Task: estimate the ωB97M-V//r²SCAN+rVV10 result for the reaction O-H* + Hf(NEtMe)4 → O-Hf(NEtMe)3* + HNEtMe (Hf(NEtMe)4 = tetrakis(ethylmethylamido)hafnium) at a full inhibitor layer of (dimethylamino)trimethylsilane (bound by SiMe3(NMe2) + H* → SiC3H9* + C2H7N; 2.8 per nm²) on a-SiO₂ (4.1 OH/nm²) (1.45 nm² cell) (remark: not checked against measurements; an unconfirmed saddle; one patch of a glass that a learned potential made; the slab has a lower form).
Answer: E_TS − E(separated reactants) 0.70 eV and activation barrier from the adsorbed state 1.60 eV